Calculated properties

VTlAsI6 [P312, No. 149]
functional: r²SCAN + spin-orbit coupling
local orbital moment on V for spin quantisation along the c axis: 0.015 μB
local orbital moment on I for spin quantisation along the c axis: 0.004 μB